Calculated properties

r²SCAN on r²SCAN+rVV10 geometries gives a Sn atom (bonded to 4 N, and to 2 O of the surface) of intact adsorbed Sn(NMe2)4 on clean m-ZrO2(-111) (θ = 0.75 nm⁻²) a ground-state QTAIM charge of Sn of 2.26 e, a net Bader charge of the core-ionized tin atom, core-hole charge included of 2.48 e and a Bader electrons gained by the adsorbate upon core-hole creation (overestimates the charge transfer) of 0.26.
r²SCAN on r²SCAN+rVV10 geometries predicts that a Sn atom (in C6H18N3Sn; bonded to 3 N, and to Ge of the surface) of the adsorbed product of the step Sn(NMe2)4 → Sn(NMe2)3* + NMe2* on bare Ge(100), with buckled dimers (p(2×2)) (coverage 0.78 per nm²) (remark: the product may have lower forms) has a ground-state QTAIM charge of Sn of 1.33 e.
DFT-r2SCAN gives Sn migration by the vacancy mechanism in RuTi (Pm-3m) (on Ti's site, paired with a vacancy of Ti) a q_Bader(Sn) at the transition state of 0.35 e, a m_Sn at the TS of 0 Bohr magnetons, a defect relaxation volume in the saddle-point configuration of 3.2 Å3, a closest Sn-Ru contact in the saddle-point configuration of 2.69 Å and a closest Sn-Ti contact in the saddle-point configuration of 3.04 Å.
r²SCAN on r²SCAN+rVV10 geometries gives a surface Sn atom (bonded to 5 O, and to O of the adsorbate; 1.9 Å below the adsorbate-free surface's top heavy atom) beside the adsorbed product of the step OH* + EtOH → OEt* + H2O on hydroxylated rutile SnO2(110) with terminal OH groups at 4.7 per nm² and bridging OH groups at 4.7 per nm² (θ = 0.78 nm⁻²) (remark: the product may have lower forms) a ground-state QTAIM charge of Sn of 2.55 e and a net Bader charge of the core-ionized tin atom, core-hole charge included of 2.86 e.